First-principles data

Hf2MoO7 in P21/c by r²SCAN+rVV10 => formation energy from the elements -3.13 eV/atom